According to r2SCAN meta-GGA, Sr2WO5 (C2/c, #15) (-1.2% (001) biaxial strain) has an average volume per atom of 14 A^3/atom.
At the PBEsol+SOC level, Co2PdPt5 (I4/mmm, #139) shows a total magnetic moment per atom of 0.7 μ_B/atom.